Relaxed structures from a DFT study of Co substituting for Mo at the (114)[1-10] symmetric tilt grain boundary in C11b MoSi2

They can include metastable forms and reference structures, such as a clean host or a free molecule. Learned potentials proposed many of the starting structures, and made any amorphous part.

A periodic cell (CoMo47Si96), relaxed in r2SCAN with the first 24 atoms held:
144
Lattice="6.792 -5.9819 0 6.792 5.9819 0 0 0 24.0344" pbc="T T T"
Si 7.597 -3.349 0.242
Si 5.333 2.633 0.242
Si 9.861 2.633 0.242
Mo 2.32 -0.952 0.492
Mo 6.848 -0.952 0.492
Mo 11.376 -0.952 0.492
Si 2.655 1.518 0.981
Si 7.183 1.518 0.981
Si 11.711 1.518 0.981
Si 4.716 -1.73 1.651
Si 9.244 -1.73 1.651
Si 6.98 4.252 1.651
Si 2.054 0.121 22.04
Si 6.582 0.121 22.04
Si 11.11 0.121 22.04
Si 6.552 -2.538 22.349
Si 4.288 3.444 22.349
Si 8.816 3.444 22.349
Mo 6.556 -5.119 22.925
Mo 4.292 0.863 22.925
Mo 8.82 0.863 22.925
Si 4.53 -1.563 23.307
Si 9.058 -1.563 23.307
Si 6.794 4.419 23.307
Mo 7.047 -5.207 2.064
Mo 4.782 0.774 2.065
Mo 9.31 0.776 2.064
Si 6.971 -2.641 2.558
Si 4.708 3.34 2.558
Si 9.236 3.341 2.56
Si 2.491 -0.059 3.008
Si 7.018 -0.057 3.009
Si 11.548 -0.058 3.007
Mo 4.743 -3.485 3.514
Mo 9.271 -3.487 3.511
Mo 7.007 2.497 3.515
Si 9.277 -0.914 4.046
Si 4.749 -0.913 4.055
Si 7.014 5.068 4.054
Si 7.008 -4.345 4.49
Si 4.745 1.636 4.491
Si 9.272 1.64 4.489
Mo 2.491 -1.787 5.001
Mo 7.018 -1.785 4.992
Mo 11.548 -1.786 4.989
Si 2.488 0.765 5.506
Si 7.014 0.772 5.512
Si 11.548 0.77 5.503
Si 4.753 -2.639 5.977
Si 9.283 -2.647 5.958
Si 7.018 3.344 5.982
Mo 0.231 -0.076 6.474
Mo 4.754 -0.076 6.478
Mo 9.287 -0.075 6.467
Si 7.021 -3.486 6.999
Si 4.76 2.49 7.001
Si 9.285 2.498 7.011
Si 2.489 -0.927 7.487
Si 7.019 -0.912 7.477
Si 11.557 -0.915 7.47
Mo 2.486 1.618 7.961
Mo 7.028 1.622 7.98
Mo 11.543 1.62 7.965
Si 9.29 -1.795 8.399
Si 4.753 -1.767 8.487
Si 7.02 4.211 8.493
Si 7.013 -5.213 8.919
Si 9.297 0.749 8.877
Si 4.774 0.759 8.923
Mo 7.018 -2.637 9.405
Mo 4.747 3.333 9.396
Mo 9.276 3.297 9.445
Si 11.506 -0.153 10.04
Si 2.492 -0.148 10.033
Si 7.059 -0.151 10.09
Si 4.814 -3.498 10.33
Si 9.32 -3.452 10.303
Si 7.073 2.513 10.376
Co 9.337 -0.979 10.54
Mo 4.801 -0.892 10.92
Mo 7.031 5.118 10.921
Si 6.834 -4.383 11.306
Si 9.007 1.231 11.291
Si 4.513 1.551 11.277
Si 3.593 -2.697 12.147
Si 8.36 -2.423 12.142
Si 5.932 3.384 12.228
Mo 11.303 0.928 12.479
Mo 2.203 1.013 12.5
Mo 6.611 1.009 12.581
Si 1.865 -1.486 13.014
Si 6.417 -1.498 13.011
Si 10.951 -1.523 13.128
Si 6.606 -4.228 13.66
Si 8.816 1.742 13.65
Si 4.318 1.766 13.671
Mo 4.252 -0.774 14.055
Mo 8.801 -0.776 14.085
Mo 6.536 5.231 14.092
Si 4.326 -3.328 14.539
Si 8.86 -3.317 14.547
Si 6.591 2.662 14.579
Si 2.042 0.071 15.031
Si 6.545 0.073 15.026
Si 11.083 0.089 15.028
Mo 6.57 -2.485 15.502
Mo 8.835 3.498 15.53
Mo 4.307 3.495 15.559
Si 6.572 -5.057 16.064
Si 4.303 0.923 16.064
Si 8.832 0.926 16.061
Si 4.31 -1.635 16.492
Si 8.833 -1.627 16.501
Si 6.577 4.351 16.516
Mo 2.039 1.791 17.008
Mo 6.567 1.785 17.018
Mo 11.098 1.792 17.007
Si 2.045 -0.771 17.52
Si 6.57 -0.773 17.52
Si 11.1 -0.768 17.528
Si 6.572 -3.347 17.989
Si 4.309 2.634 18.003
Si 8.836 2.636 17.991
Mo 4.307 0.066 18.484
Mo 8.833 0.069 18.486
Mo 13.365 0.072 18.491
Si 4.309 -2.503 19.017
Si 8.838 -2.502 19.019
Si 6.574 3.479 19.023
Si 2.047 0.91 19.486
Si 6.573 0.909 19.489
Si 11.101 0.912 19.485
Mo 2.052 -1.634 19.981
Mo 6.578 -1.634 19.979
Mo 11.106 -1.634 19.985
Si 6.579 -4.228 20.488
Si 4.315 1.752 20.49
Si 8.844 1.753 20.489
Si 4.311 -0.779 20.927
Si 8.838 -0.777 20.927
Si 6.575 5.205 20.928
Mo 4.326 -3.345 21.429
Mo 8.854 -3.345 21.429
Mo 6.59 2.636 21.43

A periodic cell (CoMo47Si96), relaxed in r2SCAN with the first 24 atoms held:
144
Lattice="6.792 -5.9819 0 6.792 5.9819 0 0 0 24.0344" pbc="T T T"
Si 7.597 -3.349 0.242
Si 5.333 2.633 0.242
Si 9.861 2.633 0.242
Mo 2.32 -0.952 0.492
Mo 6.848 -0.952 0.492
Mo 11.376 -0.952 0.492
Si 2.655 1.518 0.981
Si 7.183 1.518 0.981
Si 11.711 1.518 0.981
Si 4.716 -1.73 1.651
Si 9.244 -1.73 1.651
Si 6.98 4.252 1.651
Si 2.054 0.121 22.04
Si 6.582 0.121 22.04
Si 11.11 0.121 22.04
Si 6.552 -2.538 22.349
Si 4.288 3.444 22.349
Si 8.816 3.444 22.349
Mo 6.556 -5.119 22.925
Mo 4.292 0.863 22.925
Mo 8.82 0.863 22.925
Si 4.53 -1.563 23.307
Si 9.058 -1.563 23.307
Si 6.794 4.419 23.307
Mo 7.041 -5.198 2.061
Mo 4.777 0.784 2.061
Mo 9.306 0.784 2.061
Si 6.967 -2.63 2.558
Si 4.704 3.352 2.561
Si 9.232 3.352 2.56
Si 2.483 -0.042 3.012
Si 7.012 -0.042 3.011
Si 11.54 -0.044 3.01
Mo 4.735 -3.469 3.511
Mo 9.262 -3.468 3.513
Mo 6.999 2.514 3.514
Si 4.74 -0.892 4.052
Si 9.268 -0.893 4.053
Si 7.004 5.088 4.054
Si 6.999 -4.323 4.491
Si 4.734 1.66 4.494
Si 9.262 1.66 4.493
Mo 2.479 -1.759 4.993
Mo 7.008 -1.76 4.988
Mo 11.536 -1.759 4.996
Si 2.473 0.8 5.514
Si 7.005 0.801 5.512
Si 11.531 0.797 5.506
Si 4.74 -2.61 5.973
Si 9.268 -2.608 5.979
Si 7.004 3.372 5.982
Mo 0.212 -0.043 6.476
Mo 4.739 -0.038 6.467
Mo 9.271 -0.042 6.471
Si 7.004 -3.451 6.997
Si 4.74 2.53 7.013
Si 9.269 2.533 7.01
Si 2.474 -0.88 7.48
Si 7.006 -0.874 7.469
Si 11.532 -0.883 7.48
Mo 2.476 1.665 7.971
Mo 7.001 1.668 7.969
Mo 11.528 1.658 7.955
Si 4.736 -1.727 8.46
Si 9.268 -1.724 8.477
Si 6.999 4.25 8.491
Si 7.006 -5.174 8.915
Si 4.746 0.812 8.912
Si 9.272 0.81 8.918
Mo 6.991 -2.609 9.376
Mo 4.724 3.373 9.446
Mo 9.258 3.376 9.416
Si 2.459 -0.093 10.022
Si 7.014 -0.097 10.038
Si 11.537 -0.088 10.026
Si 4.799 -3.436 10.32
Si 9.235 -3.395 10.38
Si 7.043 2.558 10.363
Mo 9.292 -0.858 10.894
Mo 4.766 -0.847 10.879
Mo 7.032 5.148 10.935
Si 6.846 -4.346 11.287
Si 4.49 1.568 11.284
Si 9.064 1.574 11.322
Si 3.732 -2.631 12.231
Si 5.818 3.406 12.211
Mo 11.381 0.992 12.45
Si 8.356 -2.498 12.452
Mo 2.178 1.004 12.546
Mo 6.717 0.956 12.518
Si 6.312 -1.539 12.8
Si 1.878 -1.516 12.989
Si 10.729 -1.407 13.041
Si 6.64 -4.25 13.679
Si 8.906 1.492 13.712
Si 4.343 1.735 13.675
Mo 4.3 -0.783 14.059
Mo 6.548 5.198 14.061
Co 8.804 -0.906 14.4
Si 4.368 -3.361 14.534
Si 6.626 2.618 14.535
Si 8.886 -3.362 14.645
Si 2.046 0.014 15.026
Si 6.635 -0.005 14.971
Si 11.086 0.042 14.996
Mo 8.861 3.432 15.513
Mo 4.324 3.477 15.541
Mo 6.593 -2.526 15.558
Si 6.583 -5.098 16.063
Si 4.344 0.885 16.061
Si 8.846 0.872 16.103
Si 4.333 -1.664 16.485
Si 6.598 4.314 16.488
Si 8.849 -1.684 16.569
Mo 2.065 1.75 17.019
Mo 6.592 1.749 16.994
Mo 11.102 1.75 16.995
Si 2.063 -0.81 17.511
Si 6.579 -0.798 17.517
Si 11.121 -0.799 17.52
Si 6.583 -3.369 17.986
Si 4.328 2.611 17.991
Si 8.85 2.615 17.982
Mo 4.317 0.043 18.487
Mo 8.847 0.042 18.491
Mo 13.38 0.044 18.485
Si 4.321 -2.524 19.015
Si 8.848 -2.53 19.033
Si 6.586 3.457 19.014
Si 2.058 0.883 19.493
Si 6.58 0.889 19.486
Si 11.115 0.89 19.484
Mo 2.059 -1.654 19.976
Mo 6.587 -1.651 19.985
Mo 11.117 -1.651 19.984
Si 6.586 -4.241 20.488
Si 4.323 1.74 20.488
Si 8.85 1.742 20.489
Si 4.317 -0.79 20.925
Si 8.844 -0.79 20.932
Si 6.58 5.193 20.926
Mo 4.331 -3.354 21.425
Mo 8.859 -3.356 21.43
Mo 6.595 2.628 21.424

A periodic cell (CoMo47Si96), relaxed in r2SCAN with the first 24 atoms held:
144
Lattice="6.792 -5.9819 0 6.792 5.9819 0 0 0 24.0344" pbc="T T T"
Si 7.597 -3.349 0.242
Si 5.333 2.633 0.242
Si 9.861 2.633 0.242
Mo 2.32 -0.952 0.492
Mo 6.848 -0.952 0.492
Mo 11.376 -0.952 0.492
Si 2.655 1.518 0.981
Si 7.183 1.518 0.981
Si 11.711 1.518 0.981
Si 4.716 -1.73 1.651
Si 9.244 -1.73 1.651
Si 6.98 4.252 1.651
Si 2.054 0.121 22.04
Si 6.582 0.121 22.04
Si 11.11 0.121 22.04
Si 6.552 -2.538 22.349
Si 4.288 3.444 22.349
Si 8.816 3.444 22.349
Mo 6.556 -5.119 22.925
Mo 4.292 0.863 22.925
Mo 8.82 0.863 22.925
Si 4.53 -1.563 23.307
Si 9.058 -1.563 23.307
Si 6.794 4.419 23.307
Mo 7.062 -5.201 2.068
Mo 4.798 0.781 2.067
Mo 9.326 0.781 2.067
Si 6.985 -2.636 2.562
Si 4.722 3.346 2.563
Si 9.249 3.347 2.564
Si 2.509 -0.051 3.014
Si 7.037 -0.051 3.012
Si 11.565 -0.052 3.013
Mo 4.764 -3.478 3.517
Mo 9.291 -3.478 3.517
Mo 7.028 2.504 3.517
Si 4.776 -0.905 4.055
Si 9.304 -0.905 4.056
Si 7.04 5.077 4.06
Si 7.035 -4.336 4.498
Si 4.77 1.647 4.496
Si 9.298 1.647 4.497
Mo 2.521 -1.774 5.005
Mo 7.049 -1.777 5
Mo 4.785 4.206 5.002
Si 2.523 0.78 5.519
Si 7.05 0.781 5.513
Si 11.578 0.78 5.516
Si 4.789 -2.631 5.982
Si 9.316 -2.632 5.984
Si 7.053 3.356 5.987
Mo 0.268 -0.06 6.487
Mo 4.795 -0.063 6.474
Mo 9.323 -0.064 6.479
Si 7.066 -3.478 7.015
Si 4.801 2.505 7.014
Si 9.327 2.511 7.018
Si 2.537 -0.9 7.501
Si 7.063 -0.908 7.476
Si 11.595 -0.907 7.483
Mo 2.544 1.632 7.989
Mo 7.068 1.637 7.971
Mo 11.591 1.635 7.974
Si 4.807 -1.769 8.468
Si 9.332 -1.754 8.474
Si 7.069 4.237 8.499
Si 7.084 -5.196 8.939
Si 4.829 0.757 8.913
Si 9.339 0.781 8.921
Mo 7.075 -2.651 9.425
Mo 4.797 3.342 9.426
Mo 9.317 3.348 9.447
Si 7.103 -0.116 10.022
Si 11.59 -0.118 10.03
Si 2.579 -0.119 10.128
Si 9.383 -3.437 10.343
Si 4.842 -3.471 10.363
Si 7.085 2.532 10.353
Mo 4.929 -0.94 10.88
Mo 9.374 -0.891 10.906
Mo 7.1 5.147 10.946
Si 6.878 -4.404 11.35
Si 4.518 1.457 11.286
Si 9.09 1.542 11.31
Si 3.694 -2.596 12.229
Si 5.975 3.359 12.233
Si 8.283 -2.658 12.254
Mo 11.298 0.938 12.502
Mo 6.706 0.954 12.516
Co 2.311 1.149 12.492
Si 6.369 -1.513 12.991
Si 10.899 -1.533 13.018
Si 1.858 -1.316 12.954
Si 4.27 1.766 13.644
Si 6.57 -4.29 13.705
Si 8.821 1.742 13.662
Mo 4.217 -0.736 14.033
Mo 8.748 -0.791 14.064
Mo 6.418 5.157 14.113
Si 4.312 -3.333 14.542
Si 8.825 -3.337 14.572
Si 6.572 2.636 14.551
Si 1.961 0.073 14.983
Si 6.53 0.064 15.011
Si 11.035 0.067 15.031
Mo 6.541 -2.498 15.504
Mo 4.264 3.475 15.522
Mo 8.807 3.488 15.512
Si 4.273 0.916 16.046
Si 6.518 -5.099 16.076
Si 8.8 0.913 16.058
Si 4.271 -1.636 16.475
Si 8.806 -1.643 16.499
Si 6.543 4.329 16.513
Mo 8.794 -4.21 16.991
Mo 6.539 1.773 17.003
Mo 11.065 1.779 17.003
Si 2.017 -0.779 17.507
Si 6.542 -0.781 17.514
Si 11.072 -0.78 17.524
Si 6.542 -3.356 17.986
Si 4.283 2.624 17.988
Si 8.812 2.634 17.977
Mo 4.282 0.063 18.474
Mo 8.811 0.059 18.479
Mo 13.34 0.06 18.491
Si 4.29 -2.508 19.012
Si 8.818 -2.512 19.015
Si 6.554 3.469 19.017
Si 2.027 0.901 19.483
Si 6.556 0.902 19.482
Si 11.083 0.904 19.484
Mo 2.037 -1.639 19.974
Mo 6.564 -1.639 19.973
Mo 11.091 -1.64 19.977
Si 6.568 -4.233 20.488
Si 4.303 1.748 20.486
Si 8.831 1.749 20.485
Si 4.3 -0.782 20.923
Si 8.828 -0.782 20.926
Si 6.566 5.199 20.928
Mo 4.318 -3.347 21.424
Mo 8.846 -3.348 21.426
Mo 6.582 2.633 21.426

A periodic cell (CoMo47Si96, net moment 1.5 μB), relaxed in r2SCAN with the first 24 atoms held:
144
Lattice="6.792 -5.9819 0 6.792 5.9819 0 0 0 24.0344" pbc="T T T"
Si 7.597 -3.349 0.242
Si 5.333 2.633 0.242
Si 9.861 2.633 0.242
Mo 2.32 -0.952 0.492
Mo 6.848 -0.952 0.492
Mo 11.376 -0.952 0.492
Si 2.655 1.518 0.981
Si 7.183 1.518 0.981
Si 11.711 1.518 0.981
Si 4.716 -1.73 1.651
Si 9.244 -1.73 1.651
Si 6.98 4.252 1.651
Si 2.054 0.121 22.04
Si 6.582 0.121 22.04
Si 11.11 0.121 22.04
Si 6.552 -2.538 22.349
Si 4.288 3.444 22.349
Si 8.816 3.444 22.349
Mo 6.556 -5.119 22.925
Mo 4.292 0.863 22.925
Mo 8.82 0.863 22.925
Si 4.53 -1.563 23.307
Si 9.058 -1.563 23.307
Si 6.794 4.419 23.307
Mo 7.04 -5.203 2.067
Mo 4.776 0.779 2.068
Mo 9.304 0.779 2.068
Si 6.967 -2.635 2.558
Si 4.703 3.346 2.558
Si 9.23 3.346 2.558
Si 2.483 -0.05 3.008
Si 7.011 -0.05 3.007
Si 11.539 -0.051 3.007
Mo 4.735 -3.476 3.513
Mo 9.262 -3.475 3.515
Mo 6.998 2.503 3.518
Si 4.736 -0.903 4.051
Si 9.269 -0.903 4.051
Si 7.003 5.077 4.053
Si 6.996 -4.332 4.487
Si 4.733 1.65 4.491
Si 9.261 1.651 4.49
Mo 2.48 -1.772 4.995
Mo 7.005 -1.77 5.007
Mo 11.533 -1.774 4.995
Si 2.473 0.785 5.505
Si 7.003 0.79 5.507
Si 11.529 0.782 5.501
Si 4.734 -2.628 5.973
Si 9.269 -2.626 5.975
Si 7.003 3.358 5.976
Mo 0.213 -0.055 6.473
Mo 4.743 -0.059 6.484
Mo 9.264 -0.061 6.48
Si 6.998 -3.481 6.988
Si 4.74 2.516 7.006
Si 9.265 2.517 7.006
Si 2.473 -0.9 7.472
Si 7.003 -0.897 7.458
Si 11.532 -0.9 7.47
Mo 7.002 1.626 7.971
Mo 11.538 1.648 7.958
Mo 2.451 1.656 7.972
Si 4.74 -1.751 8.472
Si 9.26 -1.754 8.472
Si 7.004 4.237 8.477
Si 6.999 -5.183 8.904
Si 4.748 0.792 8.919
Si 9.274 0.789 8.919
Co 6.974 -2.639 9.287
Mo 4.723 3.354 9.401
Mo 9.264 3.355 9.409
Si 7.021 -0.155 10.021
Si 2.482 -0.115 10.009
Si 11.538 -0.107 10.012
Si 4.862 -3.415 10.308
Si 9.261 -3.409 10.34
Si 7.036 2.543 10.334
Mo 4.77 -0.863 10.889
Mo 9.305 -0.868 10.884
Mo 7.035 5.139 10.889
Si 6.827 -4.392 11.304
Si 4.528 1.584 11.283
Si 9.056 1.56 11.29
Si 3.714 -2.643 12.213
Si 6.009 3.366 12.262
Si 8.349 -2.604 12.354
Mo 2.225 0.966 12.489
Mo 6.724 0.961 12.51
Mo 11.297 0.957 12.484
Si 1.883 -1.513 13.003
Si 6.419 -1.524 12.959
Si 10.949 -1.51 13.019
Si 6.608 -4.262 13.688
Si 4.352 1.723 13.668
Si 8.864 1.722 13.673
Mo 4.293 -0.785 14.062
Mo 8.827 -0.775 14.098
Mo 6.549 5.202 14.083
Si 8.897 -3.357 14.595
Si 4.359 -3.341 14.554
Si 6.622 2.636 14.573
Si 2.059 0.047 15.023
Si 6.581 0.047 15.019
Si 11.11 0.057 15.028
Mo 6.594 -2.504 15.523
Mo 4.33 3.477 15.531
Mo 8.857 3.481 15.524
Si 6.588 -5.083 16.073
Si 4.329 0.901 16.065
Si 8.851 0.906 16.071
Si 4.332 -1.65 16.498
Si 8.857 -1.646 16.514
Si 6.595 4.331 16.51
Mo 2.058 1.771 17.009
Mo 6.583 1.772 17.009
Mo 11.112 1.774 17.005
Si 2.061 -0.786 17.522
Si 6.587 -0.785 17.522
Si 11.116 -0.785 17.525
Si 6.587 -3.357 17.99
Si 4.324 2.623 17.994
Si 8.851 2.625 17.991
Mo 4.32 0.058 18.485
Mo 8.848 0.058 18.489
Mo 13.376 0.058 18.488
Si 4.321 -2.513 19.018
Si 8.849 -2.514 19.022
Si 6.584 3.468 19.021
Si 2.057 0.899 19.49
Si 6.585 0.9 19.489
Si 11.112 0.901 19.488
Mo 2.059 -1.641 19.98
Mo 6.587 -1.641 19.979
Mo 11.115 -1.641 19.981
Si 6.586 -4.234 20.489
Si 4.322 1.747 20.49
Si 8.85 1.747 20.49
Si 4.317 -0.784 20.928
Si 8.844 -0.783 20.929
Si 6.58 5.198 20.929
Mo 4.331 -3.349 21.426
Mo 8.859 -3.35 21.428
Mo 6.595 2.632 21.427

A periodic cell (CoMo47Si96, net moment 1.6 μB), relaxed in r2SCAN with the first 24 atoms held:
144
Lattice="6.792 -5.9819 0 6.792 5.9819 0 0 0 24.0344" pbc="T T T"
Si 7.597 -3.349 0.242
Si 5.333 2.633 0.242
Si 9.861 2.633 0.242
Mo 2.32 -0.952 0.492
Mo 6.848 -0.952 0.492
Mo 11.376 -0.952 0.492
Si 2.655 1.518 0.981
Si 7.183 1.518 0.981
Si 11.711 1.518 0.981
Si 4.716 -1.73 1.651
Si 9.244 -1.73 1.651
Si 6.98 4.252 1.651
Si 2.054 0.121 22.04
Si 6.582 0.121 22.04
Si 11.11 0.121 22.04
Si 6.552 -2.538 22.349
Si 4.288 3.444 22.349
Si 8.816 3.444 22.349
Mo 6.556 -5.119 22.925
Mo 4.292 0.863 22.925
Mo 8.82 0.863 22.925
Si 4.53 -1.563 23.307
Si 9.058 -1.563 23.307
Si 6.794 4.419 23.307
Mo 7.036 -5.202 2.063
Mo 4.772 0.78 2.063
Mo 9.301 0.78 2.063
Si 6.963 -2.636 2.558
Si 4.699 3.347 2.558
Si 9.227 3.346 2.558
Si 2.478 -0.049 3.01
Si 7.006 -0.05 3.008
Si 11.534 -0.049 3.01
Mo 4.728 -3.476 3.513
Mo 9.256 -3.475 3.514
Mo 6.992 2.506 3.513
Si 4.731 -0.902 4.051
Si 9.259 -0.902 4.053
Si 6.995 5.08 4.052
Si 6.989 -4.332 4.491
Si 4.725 1.651 4.491
Si 9.254 1.65 4.491
Mo 2.469 -1.77 4.993
Mo 6.997 -1.77 4.993
Mo 11.525 -1.77 4.995
Si 2.464 0.789 5.51
Si 6.992 0.787 5.506
Si 11.52 0.786 5.509
Si 4.728 -2.623 5.973
Si 9.256 -2.622 5.978
Si 6.992 3.36 5.975
Mo 0.2 -0.055 6.472
Mo 4.729 -0.054 6.468
Mo 9.257 -0.055 6.475
Si 6.989 -3.466 7.004
Si 4.726 2.519 7.007
Si 9.255 2.516 7.004
Si 2.462 -0.896 7.47
Si 6.99 -0.896 7.468
Si 11.516 -0.897 7.478
Mo 2.456 1.646 7.971
Mo 6.986 1.646 7.966
Mo 11.511 1.643 7.97
Si 4.717 -1.748 8.46
Si 9.247 -1.748 8.481
Si 6.983 4.235 8.473
Si 6.988 -5.199 8.908
Si 4.724 0.795 8.904
Si 9.255 0.789 8.916
Mo 6.972 -2.629 9.406
Mo 4.707 3.355 9.417
Mo 9.241 3.353 9.408
Si 2.444 -0.11 10.02
Si 6.986 -0.114 10.009
Si 11.509 -0.117 10.039
Si 4.755 -3.44 10.341
Si 7.019 2.542 10.336
Si 9.254 -3.423 10.367
Mo 4.742 -0.853 10.875
Mo 9.257 -0.865 10.933
Mo 7.016 5.115 10.91
Si 6.796 -4.42 11.272
Si 4.512 1.565 11.284
Si 9.053 1.574 11.294
Si 3.735 -2.616 12.271
Si 5.995 3.345 12.277
Si 8.272 -2.612 12.379
Mo 2.175 0.966 12.547
Mo 6.741 0.954 12.509
Mo 11.257 0.974 12.537
Si 6.324 -1.498 12.793
Si 1.867 -1.524 12.998
Si 10.943 -1.512 12.992
Si 6.606 -4.232 13.675
Si 4.333 1.739 13.67
Si 8.88 1.736 13.674
Mo 4.313 -0.781 14.072
Mo 8.859 -0.762 14.101
Mo 6.558 5.222 14.092
Si 4.402 -3.314 14.583
Si 8.878 -3.335 14.619
Si 6.627 2.631 14.582
Si 2.052 0.05 15.039
Si 6.591 -0.013 15.008
Si 11.112 0.053 15.04
Mo 4.333 3.475 15.541
Mo 8.865 3.488 15.532
Co 6.595 -2.54 15.646
Si 6.597 -5.067 16.077
Si 4.34 0.904 16.059
Si 8.858 0.91 16.061
Si 4.349 -1.66 16.502
Si 8.845 -1.655 16.503
Si 6.601 4.332 16.504
Mo 2.06 1.773 17.017
Mo 6.592 1.751 17.003
Mo 11.128 1.779 17.007
Si 2.067 -0.789 17.523
Si 6.591 -0.782 17.534
Si 11.121 -0.788 17.525
Si 6.595 -3.365 17.992
Si 4.333 2.625 17.992
Si 8.855 2.627 17.988
Mo 4.328 0.053 18.475
Mo 8.85 0.053 18.477
Mo 13.381 0.057 18.487
Si 4.322 -2.518 19.02
Si 8.857 -2.519 19.023
Si 6.589 3.467 19.019
Si 2.061 0.894 19.496
Si 6.589 0.9 19.488
Si 11.118 0.898 19.491
Mo 2.064 -1.644 19.98
Mo 6.591 -1.642 19.969
Mo 11.118 -1.644 19.981
Si 6.589 -4.235 20.491
Si 4.325 1.747 20.491
Si 8.853 1.746 20.49
Si 4.316 -0.785 20.929
Si 8.849 -0.784 20.929
Si 6.583 5.196 20.928
Mo 8.86 -3.35 21.426
Mo 4.333 -3.35 21.425
Mo 6.597 2.629 21.422

A slab (CoMo47Si96, net moment 1.7 μB), relaxed in r2SCAN with the first 24 atoms held:
144
Lattice="6.792 -5.9819 0 6.792 5.9819 0 0 0 35.92" pbc="T T F"
Si 2.052 0.13 16.226
Si 6.58 0.13 16.226
Si 11.108 0.13 16.226
Si 6.548 -2.53 16.537
Si 4.284 3.452 16.537
Si 8.812 3.452 16.537
Mo 6.553 -5.111 17.121
Mo 4.289 0.871 17.121
Mo 8.817 0.871 17.121
Si 4.532 -1.551 17.494
Si 9.06 -1.551 17.494
Si 6.796 4.431 17.494
Si 7.612 -3.339 18.455
Si 5.348 2.643 18.455
Si 9.876 2.643 18.455
Mo 2.321 -0.945 18.718
Mo 6.849 -0.945 18.718
Mo 11.377 -0.945 18.718
Si 2.659 1.523 19.21
Si 7.187 1.523 19.21
Si 11.715 1.523 19.21
Si 4.719 -1.729 19.872
Si 9.247 -1.729 19.872
Si 6.983 4.253 19.872
Si 8.834 -2.887 6.466
Si 4.032 -2.683 6.505
Si 6.906 3.296 6.512
Mo 6.587 0.923 6.886
Mo 11.1 0.923 6.886
Si 2.056 -1.334 7.15
Si 6.604 -1.631 7.264
Si 11.084 -1.634 7.269
Co 2.052 0.992 7.27
Si 6.604 -4.233 7.607
Si 4.291 1.751 7.602
Si 8.845 1.697 7.696
Mo 4.329 -0.806 8.246
Mo 6.564 5.179 8.25
Mo 8.844 -0.827 8.293
Si 4.355 -3.388 8.79
Si 6.532 2.594 8.79
Si 8.845 -3.358 8.851
Si 6.588 0.052 9.231
Si 11.099 0.051 9.232
Si 2.05 0.04 9.286
Mo 6.58 -2.505 9.726
Mo 4.313 3.477 9.727
Mo 8.842 3.488 9.687
Si 6.582 -5.046 10.195
Si 4.312 0.936 10.195
Si 8.843 0.925 10.206
Si 4.31 -1.637 10.672
Si 8.843 -1.635 10.707
Si 6.584 4.346 10.674
Mo 2.052 1.771 11.235
Mo 6.583 1.772 11.222
Mo 11.104 1.772 11.222
Si 2.051 -0.791 11.711
Si 6.574 -0.786 11.708
Si 11.111 -0.786 11.708
Si 6.576 -3.362 12.186
Si 4.32 2.62 12.186
Si 8.844 2.626 12.166
Mo 4.315 0.062 12.678
Mo 8.843 0.064 12.68
Mo 13.37 0.062 12.678
Si 4.314 -2.509 13.207
Si 8.842 -2.508 13.217
Si 6.579 3.473 13.207
Si 2.05 0.901 13.685
Si 6.578 0.905 13.677
Si 11.107 0.905 13.677
Mo 2.054 -1.635 14.176
Mo 6.582 -1.634 14.18
Mo 11.11 -1.635 14.18
Si 6.581 -4.228 14.678
Si 4.317 1.754 14.678
Si 8.845 1.757 14.676
Si 4.311 -0.773 15.112
Si 8.839 -0.772 15.114
Si 6.576 5.209 15.112
Mo 4.326 -3.341 15.625
Mo 8.855 -3.342 15.629
Mo 6.591 2.641 15.625
Mo 7.045 -5.198 20.284
Mo 4.782 0.784 20.284
Mo 9.309 0.784 20.284
Si 6.971 -2.632 20.782
Si 4.707 3.349 20.782
Si 9.235 3.35 20.782
Si 2.488 -0.047 21.236
Si 7.016 -0.047 21.236
Si 11.544 -0.047 21.236
Mo 4.738 -3.473 21.734
Mo 9.266 -3.473 21.735
Mo 7.002 2.509 21.734
Si 4.745 -0.902 22.273
Si 9.273 -0.902 22.273
Si 7.009 5.08 22.273
Si 7.003 -4.332 22.713
Si 4.739 1.65 22.713
Si 9.267 1.65 22.713
Mo 2.486 -1.769 23.214
Mo 7.013 -1.769 23.214
Mo 11.541 -1.769 23.214
Si 2.48 0.79 23.738
Si 7.008 0.79 23.738
Si 11.536 0.79 23.738
Si 4.748 -2.625 24.2
Si 9.275 -2.625 24.2
Si 7.011 3.357 24.2
Mo 0.217 -0.057 24.69
Mo 4.745 -0.057 24.69
Mo 9.273 -0.057 24.69
Si 7.013 -3.47 25.229
Si 4.749 2.512 25.229
Si 9.277 2.512 25.229
Si 2.482 -0.901 25.708
Si 7.01 -0.901 25.708
Si 11.538 -0.901 25.708
Mo 2.482 1.649 26.193
Mo 7.01 1.649 26.193
Mo 11.538 1.649 26.193
Si 4.745 -1.772 26.679
Si 9.273 -1.772 26.679
Si 7.009 4.21 26.679
Si 7.031 -5.211 27.121
Si 4.767 0.771 27.121
Si 9.295 0.771 27.121
Mo 7.006 -2.631 27.64
Mo 4.742 3.351 27.639
Mo 9.27 3.351 27.64
Si 2.47 -0.079 28.255
Si 6.998 -0.079 28.255
Si 11.526 -0.079 28.255
Si 4.682 -3.392 28.651
Si 9.21 -3.392 28.651
Si 6.946 2.59 28.651
Mo 4.742 -0.885 29.031
Mo 9.27 -0.885 29.031
Mo 7.006 5.096 29.031
Si 6.707 -4.49 29.423
Si 4.443 1.492 29.423
Si 8.972 1.492 29.423
